Calculated properties

formula & symmetry & method & remark & result \\
\hline
YP(100) deposited on HgCdTe$_2$(001) [zincblende (100)] & - & r2SCAN+rVV10 with HSE06 band edges & this method failed a lab check: a barrier's change between two metals on one substrate & Φ$_{Bn}$ 0.127 eV; Φ$_{Bp}$ 0.305 eV \\
MoSi2N4 on BiITe & - & HSE06 with r2SCAN's spin-orbit shift & - & calculated band gap E$_g$ of BiITe 1.17 eV; calculated band gap E$_g$ of MoSi$_2$N$_4$ 2.40 eV \\
film of Au(111) on hexagonal CuI(0001)A & - & r2SCAN+rVV10 & - & shortest interfacial contact distance 2.61 Å; interface dipole potential 0.273 eV \\
P63/mmc Ru(0001) on Pbcn Mo2C(010) & - & r2SCAN+rVV10 & - & work per unit area to separate the interface into two free surfaces 5.12 J/m^2; shortest interfacial contact distance 2.07 Å; contact potential difference Φ(Ru) − Φ(Mo$_2$C) 0.749 eV \\
Cu2HfIn & Fm-3m & r²SCAN & - & ΔE$_f$ -0.21 eV/atom \\
film of SrCN$_2$(01-12) on AgInTe$_2$(001) & - & r2SCAN+rVV10 & - & work per unit area to separate the interface into two free surfaces 0.188 J/m^2; shortest interfacial contact distance 2.78 Å; interface dipole potential -0.498 eV \\
I-43m Li3NbO4(110) on F-43m GaAs(110) & - & r2SCAN+rVV10 & - & work per unit area to separate the interface into two free surfaces 0.570 J/m^2; shortest interfacial contact distance 2.01 Å; interface dipole potential -1.46 eV \\
film of Sr$_3$SnO(100) on ZrN(100) & - & r2SCAN+rVV10 & - & work per unit area to separate the interface into two free surfaces 1.14 J/m^2; shortest interfacial contact distance 2.75 Å; contact potential difference Φ(Sr$_3$SnO) − Φ(ZrN) 1.33 eV \\
film of AlB2-type YSi$_2$(10-11) on TiN(100), fit 2 & - & r2SCAN+rVV10 & - & work per unit area to separate the interface into two free surfaces 1.06 J/m^2; shortest interfacial contact distance 1.89 Å; contact potential difference Φ(YSi$_2$) − Φ(TiN) 1.32 eV \\
Im-3m Ta(100) on I41/a HfGeO4(001) & - & r2SCAN+rVV10 & - & shortest interfacial contact distance 2.07 Å; interface dipole potential 0.173 eV \\
film of Pt(111) on ZrGeO$_4$(001) & - & r2SCAN+rVV10 & - & shortest interfacial contact distance 2.09 Å; interface dipole potential 0.849 eV \\
film of TaSe$_3$(10-2) on NaInSe$_2$(11-20), fit 2 & - & r2SCAN+rVV10 & this method failed a lab check: work of separation & work per unit area to separate the interface into two free surfaces 0.141 J/m^2 \\